Computed values

a parallel bilayer of WS2 in AbA BcB stacking, sites lettered from the bottom, anions in capitals by rev-vdW-DF2 with spin-orbit coupling (remark: not checked against measurements) -> splitting of the top two valence bands at K 69 meV, mean electrostatic potential at the upper layer's atoms minus the lower's -59.5 mV